At the vdW-DF-C09 level, the point defect Mo_{Nb} (site 3 of 3) in Ta7Nb5 (space group #65) (on 1 of 10 sublattice sites) (remark: doubtful: it includes the strain energy of another functional's geometry) shows a ΔE_sub of -0.27 eV.
At the optB88-vdW level, the point defect Zr_{Sc} (8-fold site) in Sc5Ge3 (space group #193) (on 1 of 20 sublattice sites) (remark: doubtful: it includes the strain energy of another functional's geometry) shows a ΔE_sub of 0.34 eV.